First-principles data

formula & space group & case & method & remark & result \\
\hline
2H-tungsten disulphide & - & (Cl$_{S}$–Re$_{W}$) defect complex & r²SCAN & the donor level of Re_W is probably too deep & E$_b$ ((Cl$_{S}$-Re$_{W}$) (q = +1) from Cl$_{S}$ (q = +1) + Re$_{W}$ (q = 0), energy released on pairing) 0.39 eV; E$_b$ ((Cl$_{S}$-Re$_{W}$) (q = 0) from Cl$_{S}$ (q = 0) + Re$_{W}$ (q = 0), energy released on pairing) 0.93 eV \\
low quartz (silicon dioxide) & - & (Al$_{Si}$–Mg$_{Si}$) defect complex & HSE & the host may rearrange around Al_Si–Mg_Si(0); the host may rearrange around Mg_Si(0) & E$_b$ (neutral defects, energy released on pairing) 1.98 eV \\
m-hafnium dioxide & - & (Ba$_{Hf}$–Lu$_{Hf}$) defect complex & HSE & the host may rearrange around Ba_Hf–Lu_Hf(-1); the host may rearrange around Ba_Hf(0) & E$_b$ ((Ba$_{Hf}$-Lu$_{Hf}$) (q = -1) from Ba$_{Hf}$ (q = 0) + Lu$_{Hf}$ (q = -1), energy released on pairing) 0.31 eV \\
wurtzite GaN & P63mc & Cd on Ga's site next to Fe on Ga's site & r²SCAN & - & E$_b$ ((Cd$_{Ga}$-Fe$_{Ga}$) (q = +1) from Cd$_{Ga}$ (q = +1) + Fe$_{Ga}$ (q = 0), energy released on pairing) 0.69 eV; E$_b$ ((Cd$_{Ga}$-Fe$_{Ga}$) (q = 0) from Cd$_{Ga}$ (q = 0) + Fe$_{Ga}$ (q = 0), energy released on pairing) 0.53 eV; E$_b$ ((Cd$_{Ga}$-Fe$_{Ga}$) (q = -1) from Cd$_{Ga}$ (q = -1) + Fe$_{Ga}$ (q = 0), energy released on pairing) 0.08 eV \\
β-gallia & C2/m & (F$_{O}$–Mg$_{Ga}$) defect complex & HSE & - & E$_b$ ((F$_{O}$-Mg$_{Ga}$) (q = +1) from F$_{O}$ (q = +1) + Mg$_{Ga}$ (q = 0), energy released on pairing) 0.44 eV; E$_b$ ((F$_{O}$-Mg$_{Ga}$) (q = 0) from F$_{O}$ (q = +1) + Mg$_{Ga}$ (q = -1), energy released on pairing) 0.75 eV \\
monoclinic zirconium oxide & - & (F$_{O}$–Mg$_{Zr}$) defect complex & r²SCAN & - & E$_b$ ((F$_{O}$-Mg$_{Zr}$) (q = -1) from F$_{O}$ (q = +1) + Mg$_{Zr}$ (q = -2), energy released on pairing) 0.88 eV \\
A-lanthanum(III) oxide & - & (N$_{O}$–Y$_{La}$) defect complex & HSE & the host may rearrange around N_O–Y_La(+2); the host may rearrange around N_O(+2) & E$_b$ ((N$_{O}$-Y$_{La}$) (q = +2) from N$_{O}$ (q = +2) + Y$_{La}$ (q = 0), energy released on pairing) 0.40 eV \\
tetragonal stannous oxide & - & (H$_{i}$–H$_{i}$) defect complex & HSE & - & E$_b$ (p-type limit, E$_F$ = E$_v$, energy released on pairing) 0.21 eV; E$_b$ (E$_F$ = E$_v$ + E$_g$/2, energy released on pairing) 0.67 eV; E$_b$ (n-type limit, E$_F$ = E$_c$, energy released on pairing) 1.28 eV; E$_b$ (neutral defects, energy released on pairing) 1.28 eV \\
monoclinic IGZO (InGaZnO$_4$) & P2/m & (Ga$_{Zn}$–W$_{In}$) defect complex, chemically ordered alloy & HSE & - & E$_b$ (n-type limit, E$_F$ = E$_c$, energy released on pairing) -0.35 eV; E$_b$ (neutral defects, energy released on pairing) -0.35 eV \\
c-silicon & - & (Se$_{Si}$–Si$_{i}$) defect complex & HSE & Se_Si–Si_i(0) has rearranged away from the named sites & E$_b$ ((Se$_{Si}$-Si$_{i}$) (q = 0) from Se$_{Si}$ (q = 0) + Si$_{i}$ (q = 0), energy released on pairing) 3.24 eV \\
ZB gallium(III) arsenide & - & (Be$_{Ga}$–O$_{As}$) defect complex & HSE & - & E$_b$ (p-type limit, E$_F$ = E$_v$, energy released on pairing) 0.61 eV; E$_b$ (E$_F$ = E$_v$ + E$_g$/2, energy released on pairing) 0.61 eV; E$_b$ (neutral defects, energy released on pairing) 1.66 eV \\
germanium-I & - & (P$_{Ge}$–O$_{i}$) defect complex & HSE & - & E$_b$ ((P$_{Ge}$-O$_{i}$) (q = +1) from P$_{Ge}$ (q = +1) + O$_{i}$ (q = 0), energy released on pairing) 0.53 eV \\